{"formula": "one Xe atom on pristine 2D SiO2 (freestanding hexagonal bilayer)", "case": "in its well within the opening", "xc": "r2SCAN+rVV10", "pore expansion, average in-plane shift of the nearest O atoms away from the guest [Å]": 0.05, "pore expansion, average in-plane shift of the nearest Si atoms away from the guest [Å]": 0.03}
{"formula": "one Ne atom on free-standing monolayer 1H-WS2 with a double S vacancy spanning both faces at minimum separation", "case": "at the transition state for passing through", "xc": "r2SCAN+rVV10", "remark": "bonds of the sheet break open; new bonds form within the sheet", "aperture expansion (mean in-plane nearest-neighbor displacement away from the guest) [Å]": 1.60}